Simulation summary

## La3Al2Sn2 (space group Immm), (010) surface, 11.4 Å film
PBEsol results
calculated bandgap: 0.00 eV

## Na2HOBr (space group P21/m, no. 11), (010) surface plane, 3.7 Å film
HISS+SOC results
calculated bandgap: 5.66 eV

## MgGa2SiN4 (space group I-42m)
LDA results
calculated bandgap: 2.85 eV

## Ir4Ni5 (space group I4/mmm), (110) surface, 16.5 Å film
HSE03 results
calculated bandgap: 0.00 eV

## SnPt8 (space group I4/mmm, no. 139)
r2SCAN+D3(BJ)+SOC results
calculated bandgap: 0.00 eV

## Pt2HfMgSb2 (space group I-42d, no. 122)
SCAN+rVV10 results
calculated bandgap: 0.00 eV

## Pd3Fr2Te4 (space group Fmmm, no. 69), (110) surface plane, 8.9 Å film
HSE06 results
calculated bandgap: 0.00 eV

## NiMn5 (space group P-62m, no. 189)
HSE06 results
calculated bandgap: 0.00 eV

## Cu6BiSbSe8 (space group Amm2)
r2SCAN results
calculated bandgap: 0.00 eV

## InPt4, film with its surfaces parallel to the (100) planes, about 9 Å thick ({310} on the underlying cubic axes), with Ni for the outermost Pt
PBEsol+DMFT results
calculated bandgap: 0.00 eV

## Sn3Pt2Sc3 (space group P-62m, no. 189), (10-10) surface plane, 6.4 Å film
HISS results
calculated bandgap: 0.00 eV

## Ge3Si (space group Pmm2, no. 25), (010) surface plane, 13.0 Å film, hydrogen-capped
HSE12s results
calculated bandgap: 1.04 eV

## In6Ga2TeSe5S2 (space group Cm)
r2SCAN+D3(BJ) results
calculated bandgap: 0.64 eV

## Ba3La2Y2O9 (space group R3)
DSH results
calculated bandgap: 5.75 eV

## WZnCd2O6 (space group P21/c, no. 14)
HSE12 results
calculated bandgap: 4.44 eV

## NiPt2 (space group I41/amd, no. 141), (001) surface plane, 22.8 Å film
r2SCAN results
calculated bandgap: 0.00 eV

## Ag5Pd4 (space group I4/mmm, no. 139), (001) surface plane, 6.0 Å film
HSE06 results
calculated bandgap: 0.00 eV

## Sn5SSe4 (space group C2/m, no. 12), (100) surface plane, 12.1 Å film
HSE06 results
calculated bandgap: 1.17 eV

## Al3In2GaN2As4 (space group Cm)
HSE06 results
calculated bandgap: 0.00 eV

## Ag2B2SSe3 (space group C2, no. 5), (100) surface plane, 9.0 Å film
HLE17 results
calculated bandgap: 2.17 eV

## AlInBP3 (space group Imm2, no. 44)
HSE06 results
calculated bandgap: 1.20 eV

## Cu2InSeS2 (space group Cc), (010) surface, 11.6 Å film
HSE06 results
calculated bandgap: 0.00 eV

## MgSeO4 (magnesium selenate) (space group I-4, no. 82), (100) surface plane, 5.4 Å film
HSE06 results
calculated bandgap: 5.75 eV

## BaOsF6 (space group R-3m), (11-20) surface, 11.3 Å film
HISS results
calculated bandgap: 2.84 eV